Within r2SCAN, La2ZrRh4Ge3 (space group P-4m2) is found to have an absorptive part of the interband relative permittivity at 0.5 eV of 38, an absorptive part of the interband relative permittivity at 0.75 eV of 42, an absorptive part of the interband relative permittivity at 1 eV of 31, an absorptive part of the interband relative permittivity at 1.25 eV of 25, an absorptive part of the interband relative permittivity at 1.5 eV of 17 and an absorptive part of the interband relative permittivity at 2 eV of 17.

Ag2CuInSe4 (space group I-42m) was studied in r2SCAN, where its absorptive part of the interband relative permittivity at 0.5 eV equals 31, its absorptive part of the interband relative permittivity at 0.75 eV equals 24, its absorptive part of the interband relative permittivity at 1 eV equals 15, its absorptive part of the interband relative permittivity at 1.25 eV equals 12, its absorptive part of the interband relative permittivity at 1.5 eV equals 6.0 and its absorptive part of the interband relative permittivity at 2 eV equals 3.8.

Within r2SCAN, La2Cu4Ga3Si (space group P-4m2) is found to have an absorptive part of the interband relative permittivity at 0.5 eV of 76, an absorptive part of the interband relative permittivity at 0.75 eV of 41, an absorptive part of the interband relative permittivity at 1 eV of 27, an absorptive part of the interband relative permittivity at 1.25 eV of 16, an absorptive part of the interband relative permittivity at 1.5 eV of 19 and an absorptive part of the interband relative permittivity at 2 eV of 15.

Ba3Sn4Ge2 (space group C2/m) was studied in r2SCAN, where its absorptive part of the interband relative permittivity at 3 eV equals 18 and its absorptive part of the interband relative permittivity at 5 eV equals 6.9.

Au7Zn2Al (space group P3m1) was studied in r2SCAN, where its absorptive part of the interband relative permittivity at 3 eV equals 5.4 and its absorptive part of the interband relative permittivity at 5 eV equals 4.2.

LaPdGa4 (space group Cmcm) was studied in r2SCAN, where its absorptive part of the interband relative permittivity at 0.5 eV equals 89, its absorptive part of the interband relative permittivity at 0.75 eV equals 64, its absorptive part of the interband relative permittivity at 1 eV equals 46, its absorptive part of the interband relative permittivity at 1.25 eV equals 42, its absorptive part of the interband relative permittivity at 1.5 eV equals 36 and its absorptive part of the interband relative permittivity at 2 eV equals 25.

ScNi6Sn6 (space group P6/mmm) was studied in r2SCAN, where its absorptive part of the interband relative permittivity at 0.5 eV equals 73, its absorptive part of the interband relative permittivity at 0.75 eV equals 31, its absorptive part of the interband relative permittivity at 1 eV equals 26, its absorptive part of the interband relative permittivity at 1.25 eV equals 25, its absorptive part of the interband relative permittivity at 1.5 eV equals 25 and its absorptive part of the interband relative permittivity at 2 eV equals 22.

Within r2SCAN, Y3Ir7B2 (space group R-3m) is found to have an absorptive part of the interband relative permittivity at 0.5 eV of 70, an absorptive part of the interband relative permittivity at 0.75 eV of 66, an absorptive part of the interband relative permittivity at 1 eV of 54, an absorptive part of the interband relative permittivity at 1.25 eV of 39, an absorptive part of the interband relative permittivity at 1.5 eV of 36 and an absorptive part of the interband relative permittivity at 2 eV of 29.